Computed values

According to derived from HSE06 and from an estimate of the branch point (r²SCAN+rVV10), Cd4 F4 Pb3 Te5 in #115 has a shifted branch-point energy relative to the valence band maximum of 0.58 eV.

According to r²SCAN+rVV10, hexagonal WC(10$\bar{1}$0) on antiperovskite Ti$_{3}$InN(100) has a work of separation per unit area of 5.27 J m-2, a shortest nearest-neighbor distance across the interface of 2.18 Å and a work function difference (WC minus Ti$_{3}$InN) of 1.68 eV.